Calculated properties

Formula  Space group  Theory  Result
Sr₃LaTa₃O₁₂  R3m, rhombohedral  HSE  theoretical band gap 4.82 eV
CaSeO4  I41/a  G0W0@r2SCAN, before the exciton  one-shot GW bandgap before subtracting the exciton binding energy 7.00 eV